{"compound": "monoclinic Ga2O3", "system": "Al_Ga-S_O pair", "method": "DFT-HSE06", "remark": "Al_Ga–S_O(+6) can rearrange into a lower defect; Al_Ga–S_O(+6) may not be converged; the host may rearrange around Al_Ga–S_O(+6); shallow levels aren't counted", "highest stable charge [e]": 6}
{"compound": "Ge", "system": "Sn_Ge-Vac_Ge pair", "method": "DFT-HSE06", "remark": "shallow levels aren't counted", "highest stable charge [e]": -1, "lowest stable charge [e]": -2}